Calculated properties

Crystal & Space group & System & Method & Remark & Result \\
\hline
near-interface In_Hf in an a-HfO$_{2}$/a-In$_{2}$O$_{3}$ stack & - & 6-coordinated site (all O) in amorphous HfO$_{2}$, 2.2 Å away from interface 1 & HSE06 & one site in one model; a metastable level; involves a charge at which the stack's own anions bond to each other; this method missed its lab check; includes rebonding & 1D configuration coordinate offset ΔQ, charge states +1/0 10.4 amu^½ Å \\
oxygen vacancy near the a-Hf$_{0.5}$Zr$_{0.5}$O$_{2}$/a-SiO$_{2}$ interface & - & 1.2 Å into the amorphous Hf0.5Zr0.5O2 from interface 1, total charge 0, reaction: the O vacancy + H2 → 2 H on its cations & r2SCAN & one path at one site in one model; the H2 is bound to the site; not checked against measurements & reverse barrier 1.90 eV \\
the reaction TiCpCl3* → Ti(cyclo[CCHCHCHCH])Cl3* + H* on Al-terminated γ-TiAl(110) precovered with 5.8 C2H5 per nm² & - & 1.37 nm² cell & RPBE//rev-vdW-DF2 & the surface itself rearranges; may include a further rebuilding of the surface; it binds differently on the clean surface & difference in gas-referenced transition-state energy between the covered and clean surfaces (covered − clean) 3.19 eV \\
pristine Al(111) surface & - & reaction AlMe3 → AlMe2* + Me* (dissociative adsorption), periodic surface cell, 1.10 nm² & transition-state theory on r²SCAN+rVV10 & this method missed its lab check on barriers & base-10 logarithm of the rate constant (s⁻¹) at 400 °C, with the adsorbed state as the initial state 10.7 \\
wurtzite GaN & P63mc & Cd on Ga's site next to interstitial F, charge -1, spin 1/2, about C1 symmetry, nucleus: Ga with 4 N at 1.88 to 1.95 Å, 1.88 Å from the atom with the most spin & DD-PBE0 on HSE06 geometries & the isotropic part lacks core polarization & Fermi contact term for ⁶⁹Ga -114 MHz; ⁶⁹Ga anisotropic hyperfine parameter b (A∥ = a + 2b) 6.20 MHz \\
amorphous 2:1:3 indium-gallium-zinc oxide & - & O atom (bonded to 2 In and 2 Zn; 3.33 Å from the defect) at interstitial H (charge +1; as a hydroxyl; nearest metals Ga at 2.4 Å, In at 2.5 Å, Zn at 2.6 Å, Zn at 2.7 Å and In at 3.2 Å) & HSE06 on r²SCAN geometries & such values missed their lab check; a learned potential made the glass; includes a lasting rearrangement of the glass & C_Q(¹⁷O) 1.72 MHz \\
cubic platinum dialuminide (PtAl$_{2}$) & Fm$\bar{3}$m & suspended (110)-oriented film, 1.88 nm in thickness,, number of atomic layers N = 9 & r2SCAN & this method missed its lab check on elements' work functions & work function 4.58 eV \\
amorphous gallium zinc oxide with an atomic Ga:Zn ratio of 2:1 & - & Ga atom (neighbours O at 1.80, 1.83 and 1.91 Å; H at 1.68 Å; nearest metal Ga at 2.71 Å; 1.68 Å from the defect) at an O vacancy holding one H (charge +1; as H on metal; the missing O was bonded to 3 Ga; nearest metals Ga at 1.6 Å, Ga at 2.2 Å, Ga at 2.7 Å, Zn at 3.2 Å and Ga at 3.5 Å) & LAK on r²SCAN geometries & such values missed their lab check; a learned potential made the glass; the sign means little, as η is near 1 & gallium-71 quadrupolar coupling C_Q -17.8 MHz; electric field gradient asymmetry parameter 0.98 \\
SiH$_{3}$N(CH$_{3}$)$_{2}$ + Ga(CH$_{3}$)$_{3}$ → SiH$_{2}$(CH$_{3}$)(N(CH$_{3}$)$_{2}$) + GaH(CH$_{3}$)$_{2}$ ligand-transfer reaction in the gas phase & - & - & ωB97M-V//ωB97X-D3(BJ) & not checked against measurements & enthalpy of reaction at 298 K -15.7 kJ mol⁻¹; Gibbs free energy of reaction at 100 °C and 1 bar -13.6 kJ mol⁻¹; Gibbs free energy of reaction at 200 °C and 1 bar -13.1 kJ mol⁻¹; Gibbs free energy of reaction at 300 °C and 1 bar -12.6 kJ mol⁻¹; Gibbs free energy of reaction at 400 °C and 1 bar -12.2 kJ mol⁻¹ \\
HfS2 (P-3m1) with V on 4.17% of the Hf sites (6.2×10²⁰ cm⁻³) & - & bulk layered crystal, periodic array of neutral dopants, at the undoped r2SCAN+rVV10 lattice, no spin-orbit coupling & r²SCAN on r²SCAN+rVV10 geometries & not checked against measurements & computed mean energy of the second-lowest majority-spin V d gap level relative to the VBM 0.64 eV; computed bottom of the second-lowest majority-spin V d level in the gap (above the valence band edge) 0.60 eV; computed top of the second-lowest majority-spin V d level in the gap (above the valence band edge) 0.66 eV; occupancy of the next-to-lowest majority-spin V d level within the gap 0.0 %; share on V of the second-lowest majority-spin V d level in the gap 78 % \\
orthorhombic Cu$_{3}$Al & Pmmn & C$_{\mathrm{i}}$–v$_{\mathrm{Al}}$ pair, cell chosen so that a < b & LAK + defect scattering theory & not checked against measurements; only metastable, as the same atoms are lower as a pair; another form has nearly the same energy & average residual resistivity per at.% over crystal directions, dilute limit 12.6 μΩ cm per at.% \\
reaction NiCp(NO)* → Ni(NO)* + (Cp)* on Ni/Si-terminated NiSi(111) precovered with 5.2 CH3 per nm² & - & cell cross-section 1.16 nm^2 & optB88-vdW//rev-vdW-DF2 & the same calculation in rev-vdW-DF2 missed its lab check on clean surfaces' barriers; the layer rearranges into a higher form than its reference, and a lower one may exist; an adsorbed state may be short-lived; a lower path may have been missed & energy barrier for the surface reaction from the adsorbed initial state 1.74 eV \\
cubic ordered Mg$_{0.25}$Zn$_{0.75}$Se & P$\bar{4}$3m & Sr$_{\mathrm{Zn}}$, ordered alloy, at the chemical-potential limit that minimizes the defect formation energy, μ_Sr = -3.01 eV and μ_Zn = 0 eV referenced to the elements & r²SCAN with HSE06 band edges & not converged with the cell's size; the defect may not keep this charge in a larger cell; not checked against measurements & formation energy (charge +1, Fermi level at VBM) 1.90 eV \\
orthorhombic antipolar polymorph of Hf$_{0.5}$Zr$_{0.5}$O$_{2}$ with Pbca symmetry & - & lattice-matched to the polar phase's (101) plane under +3% biaxial strain, own minimum-energy orientation, cation disorder from a single Hf$_{16}$Zr$_{16}$O$_{64}$ SQS & r²SCAN+rVV10 & - & CN_eff(Hf) 6.8; average bond length of Hf 2.147 Å; CN_eff(Zr) 6.8; average bond length of Zr 2.158 Å; CN_eff(O) 3.4; average bond length of O 2.152 Å \\
the gas-phase dissociative electron attachment e⁻ + InCl2(iPr-amd) → InCl(iPr-amd)⁻ + Cl & - & iPr-amd: N,N'-diisopropylacetamidinato & PBE0-D3(BJ)//ωB97X-D3(BJ) & not checked against measurements & thermodynamic threshold (T = 0 K) 1.92 eV \\
amorphous 1:2:1 indium-gallium-zinc oxide & - & O atom (bonded to 3 Ga at 1.84 to 1.98 Å), pristine structure from quench run 5 & HSE06 on r²SCAN geometries & such values missed their lab check; a learned potential made the glass & C_Q(¹⁷O) 5.88 MHz \\
an O vacancy near the interface of Hf0.5Zr0.5O2/SiO2 on Si(001) & - & 3.6 Å into the amorphous Hf0.5Zr0.5O2 from interface 2, the first interface of SiO2 with Hf0.5Zr0.5O2, at a site bonded to 1 Hf + 3 Zr & HSE06 & one site in one model & total spin magnetic moment (q = 0) 0.00 Bohr magnetons; d$_{min}$(Zr-Hf) across the vacancy, q = 0 3.11 Å \\
fluorinated ($\bar{1}$11) facet of m-HfO$_{2}$ carrying 18.3 F per square nanometre & - & ligand transfer F* + HBr → Br* + HF, which hands Br to a top Hf atom (originally bonded to 5 F and 3 O), 1.31 nm^2 surface supercell & RPBE//r²SCAN+rVV10 & not checked against measurements; a surface atom is also pulled from its site; other bonds change too; the product has a lower form; the starting site has a lower form; the surface is metastable, as it has a lower form & reaction energy from the separated reactants to the separated products -0.38 eV; E$_{des}$ of the gaseous product 0.19 eV \\
the reaction CH3CH2CH2C* → CH3CH2CHC* + H* on Al/Cu-terminated η2-CuAl(001) (axes b < c < a) & - & - & optB88-vdW//rev-vdW-DF2 & not checked against measurements & reaction energy for separately adsorbed reactants and products 0.47 eV \\
hexagonal silicon carbide (SiC) & P6$_{3}$mc & primary C recoil, 4H polytype, PKA on one of the inequivalent sites with 4 Si nearest neighbors, 192-atom supercell at 0 K, recoil along [-1 0.52 0.48 0.73], 45° from the direction to a bonded neighbor, impact parameter 0.9 Å with the Si atom 4.3 Å ahead & r²SCAN molecular dynamics & not checked against measurements & TDE for any surviving defect 26.0 eV; displacement threshold energy E$_{d}$ for creating a Frenkel pair of any atom 26.0 eV \\
MgZn7Se8 & F-43m & C on Zn's site, an ordered alloy, on the 24g site with 4 Se neighbours at a mean 2.46 Å & HSE06 & - & C–Se nearest-neighbour bond length for charge -1 1.94 Å; off-centre displacement of the C atom at charge -1 1.37 Å \\
hexagonal palladium silicide (Pd$_{2}$Si) & P$\bar{6}$2m & Zr$_{\mathrm{Pd}}$, lowest-energy inequivalent site, rich limits bounded by the elemental phases or spontaneous vacancy formation, competing compounds not considered & RPBE on r²SCAN geometries & not checked against measurements; the whole cell distorts, so it may depend on the cell's size & Zr impurity formation energy in the Pd-rich limit, referenced to bulk Zr -0.33 eV; Zr impurity formation energy in the Si-rich limit, referenced to bulk Zr -1.32 eV \\
Si–H oxidation in SiH(SiH$_{3}$)$_{2}$–H (Si model cluster) by HO$_{2}$⁻(aq) & - & explicit solvation by 6 extra waters, 1 molar etchant, oxidation in more than one elementary step & LC-ωPBE-D3(BJ)/SMD//B3LYP-D4 & this method missed its lab check & ΔG of the reactant complex vs. separated reactants (25 °C) 20.3 kJ mol⁻¹; ΔG of TS1 for Si-O bond formation at 25 °C with respect to the separate reactants 48.9 kJ mol⁻¹; ΔG(INT) vs. separated reactants (adduct, 25 °C) 37.3 kJ mol⁻¹; free energy of the second transition state (formation of the H-O bond with cleavage of the Si-H and O-O bonds) with respect to the isolated reactants at 25 °C 112.7 kJ mol⁻¹; free energy of the product complex with respect to the isolated reactants at 25 °C -401.8 kJ mol⁻¹ \\
reaction Ir(MeCp)* + O* → Ir* + cyclo[C(CH3)CH(O)CHCHCH]* on Ir(100) & - & - & RPBE//rev-vdW-DF2 & the saddle is only one stage's, and another may be higher; DFT didn't follow the whole path & ΔE‡ from the separately adsorbed reactants 3.17 eV \\